Simulation summary

formula  system  method  remark  infrared band strength per cell for out-of-plane polarisation [km/mol]
α-cristobalite SiO2(101) surface with 4.9 single silanol groups per nm²  band of the Si-O stretch of OH bonded to Hf and Si (one mode per cell) at the reacting site after the step Ta-O-H* + HfCl4 → Ta-O-HfCl3* + HCl (earlier: TaCl5 binds at O-H and loses Cl as HCl, then H2O replaces the grafted group's Cl with OH, releasing HCl (four times)), A_cell = 1.6 nm²  rev-vdW-DF2  not checked against measurements; the product may have lower forms  42